{"compound": "Ca2Fe(BO3)2", "space_group": "P-1, #2", "method": "HSE06 hybrid DFT", "calculated direct band gap [eV]": 3.92}
{"compound": "C14H18N4O2S2Si", "space_group": "C2, #5", "method": "HSE06 hybrid DFT", "calculated direct band gap [eV]": 3.52, "calculated band-gap energy (incl. SOC) [eV]": 3.50}
{"compound": "Al2VBr8", "space_group": "C2/c, #15", "method": "r2SCAN+U+rVV10", "calculated direct band gap [eV]": 3.29}
{"compound": "MnRhSnO6", "space_group": "P4_2nm, #102", "method": "HSE06 hybrid DFT", "calculated direct band gap [eV]": 1.62}